Computed values

| Formula | Symmetry | Case | Functional | Averaged surface energy E_surf [J/m^2] | Half the trace of the mean surface stress tensor (tensile positive) [N/m] |
|---|---|---|---|---|---|
| Ti3NbAl2C2(10-11) | P3m1, no. 156 | terminated by half a layer of C, with Al, Ti and Ti beneath and, on the other side, terminated by half a layer of C, with Al, Ti and Nb beneath | DFT (r2SCAN) | 2.38 | 1.2 |